Simulation summary

Al(C2H5)2Cl on the Al/Ru-terminated (110) surface of RuAl was studied in optB88-vdW//rev-vdW-DF2 (remark: the same calculation in rev-vdW-DF2 missed its lab check on binding energies; some starts fell apart, so it may be short-lived), where its ΔG of adsorption at 200 °C and a pressure of 10 Pa, harmonic adsorbate model equals -0.85 eV, its ΔG of adsorption at 300 °C and a pressure of 10 Pa, harmonic adsorbate model equals -0.55 eV and its ΔG of adsorption at 400 °C and a pressure of 10 Pa, harmonic adsorbate model equals -0.25 eV.
an extra Ga atom in amorphous LaAlO3 (Fermi level at mid-gap) was studied in r²SCAN+rVV10 on r²SCAN geometries (remark: not checked against measurements; a learned potential made the glass), where its minimum-energy charge state q equals 3 e.
gaseous TiCl4(OH2) (name: aquatetrachlorotitanium) was studied in CCSD(T)//ωB97X-D3(BJ) (remark: not checked against measurements; a large triples correction), where its VEA equals 2.17 eV, its adiabatic electron affinity EA_ad equals 2.73 eV and its anion vertical detachment energy equals 3.26 eV.
diffusion of the Al self-interstitial along the coincidence interface of RuAl(110) with O-terminated α-quartz SiO2(0001) (matched at 10:6 surface cells, rotated by 0°, SiO2 strained by 1.1% and -1%) was studied in PBEsol (remark: the same calculation in r2SCAN missed its lab check; an idealized interface; not relaxed in its magnetic state; the defect's lowest form includes an antisite, and might come apart; the interface was relaxed in a higher electronic state), where its segregation energy relative to the same defect in bulk RuAl (negative = favourable) equals -5.71 eV.
Within ωB97M-V//ωB97X-D3(BJ), the gas-phase dissociation Pd(OH)(Me-amd)⁺ → Pd(Me-amd) + OH⁺ (Me-amd: N,N'-dimethylacetamidinato) (remark: not checked against measurements) is found to have an energy change on dissociation at 0 K of 8.25 eV.
Within DD-PBE0 on HSE06 geometries, Ca on the Ga site next to S on the N site in gallium nitride GaN (charge state +1, total spin 1/2, point group approx. Cs) is found to have a summed spin population Σρ(Ca) of 0.04 electrons, a summed spin population Σρ(Ga) of -0.02 electrons, a summed spin population Σρ(N) of 0.97 electrons and a summed spin population Σρ(S) of 0.00 electrons.
CuZn [Pm-3m] (in shear on (112) along [-1-11], other stresses relaxed) was studied in PBEsol (remark: not checked against measurements; so low a stress is rough, and there may be a later peak), where its engineering shear strain γ_m corresponding to the stress maximum equals 5.2 %.
An O atom (neighbours Ga at 1.90 Å (which has 4 O), Ga at 1.97 Å (5 O), In at 2.20 Å (5 O), In at 2.24 Å (6 O); 2.45 Å from the defect) at an O vacancy holding one H (charge +1; as H on metal; the missing O was bonded to 1 In and 2 Ga; nearest metals Ga at 1.7 Å, In at 2.0 Å, Ga at 2.6 Å, Ga at 3.3 Å and In at 3.4 Å) in In-Ga-O in the amorphous phase (In:Ga at. ratio 1:2) was studied in LAK on r²SCAN geometries (remark: such values missed their lab check; a learned potential made the glass), where its oxygen-17 quadrupolar coupling C_Q equals 2.61 MHz and its asymmetry parameter of the nuclear quadrupole interaction equals 0.77.
The reaction O-H* + O-AlMeCl* → (O)2AlCl* + CH4 (later ligand exchange; following O-H* + AlMe2Cl → O-AlMeCl* + CH4; the grafted Al is bonded to one O and two OH of the surface) on a-Ta2O5 with 4.7 OH/nm² (lateral cell area of 1.27 nm²) was studied in rev-vdW-DF2//r²SCAN+rVV10 (remark: r2SCAN+rVV10 missed its lab check on barriers; one patch of a glass that a learned potential made), where its E_a equals 0.75 eV and its reverse reaction barrier relative to the adsorbed product state equals 1.22 eV.
A C atom (in C2H6In; bonded to 3 H and In; C-In 2.17 Å) of the adsorbed product of the step O-H* + InMe3 → O-InMe2* + CH4 on hydroxylated bixbyite In2O3(111), with 3.4 bridging OH per nm² (coverage 0.56 per nm²) was studied in HSE06 ΔSCF on r²SCAN+rVV10 geometries (remark: its lab check passed, but had no case like this; the product may have lower forms), where its C 1s binding energy (referenced to the vacuum level of the adsorbate-free surface, calibrated to one measured line) equals 288.39 eV.
the hafnium silicide HfSi2 [Cmcm, #63] (C49 phase (c < a < b setting), (100)[001] shear, remaining stress components relaxed to zero) was studied in PBEsol, where its true shear stress τ at γ = 1.4% equals 1.91 GPa, its true shear stress τ at γ = 3.5% equals 4.72 GPa, its true shear stress τ at γ = 7% equals 9.10 GPa and its true shear stress τ at γ = 10.5% equals 12.8 GPa.
The etch step CH2F2(g) → CH2F (on 1 O and 1 Zn) + F (on 1 Zn), with the surface's Zn-O formed, and Zn-O parted (CH2F2 breaking its C-F bond) on bare (10-10)-oriented wurtzite ZnO surface (1.34 nm² slab model) was studied in r²SCAN+rVV10 (remark: charges from the smooth valence density), where its Σq_Bader (gas-derived atoms, TS) equals -0.11 e and its total Bader charge of the gas-derived atoms in the adsorbed product state equals -0.19 e.
A C atom (in C8H26HfN4; bonded to 3 H and N; one of 8 alike) of reacted Hf(NMe2)4 (turned into C8H26HfN4 (with H2 from the slab, on O)) on hydroxylated β-Ga2O3(010) at a terminal OH coverage of 5.8 nm⁻² and a bridging OH coverage of 5.8 nm⁻² (adsorbate coverage of 0.73 per nm²) was studied in r²SCAN ΔSCF on r²SCAN+rVV10 geometries (remark: not checked against measurements; other products may be lower), where its core-level C 1s binding-energy shift relative to C bonded to 3 H and N in gaseous Hf(NMe2)4, a mean over 8 such atoms equals -0.09 eV, its initial-state contribution to the C 1s core-level binding-energy shift relative to C bonded to 3 H and N in gaseous Hf(NMe2)4, averaged over 8 such atoms equals 0.78 eV and its final-state part of the C 1s binding-energy shift vs. the mean of 8 C atoms bonded to 3 H and N in gas-phase Hf(NMe2)4 equals -0.87 eV.
Within BEEF-vdW on rescaled rev-vdW-DF2 geometries, a layer of atomically adsorbed H on the CoSi2(110) face terminated by both Co and Si (H areal density 9.9 atoms nm⁻²) (remark: the same calculation in rev-vdW-DF2 missed its lab check on pure metals; metastable, as a structure with another adatom moved lies lower) is found to have a ΔE_ads per H atom referenced to ½ H2(g), exothermic negative of -0.16 eV.
Within BEEF-vdW on rev-vdW-DF2 geometries, an ordered monolayer of the phosphonic acid C6H7O3P (R-PO(OH)2 → RPO3H* + ½ H2, R = phenyl) on (110) face of bare niobium (molecules packed at 3.72 per nm², 2 to a cell) (remark: this kind of calculation missed its lab check; such changes were mostly too negative; a ring has leant over, and binds through its carbons; a proton has passed between the heads, so the equation gives their average form) is found to have a work function difference (coated minus uncoated) of -1.06 eV.
Within rev-vdW-DF2, SiHI2 adsorbed on Si-terminated PtSi(011) (axes b < a < c) precovered with 15.8 Si per nm² (lateral cell area: 1.58 nm²) (remark: the surface itself rearranges; the search may have missed a lower arrangement of the layer) is found to have a net Bader charge of the adsorbate of -0.19 e, a work-function difference between the surface with and without the adsorbate of 0.14 eV and an ω_max of the adsorbate (harmonic) of 2139 1/cm.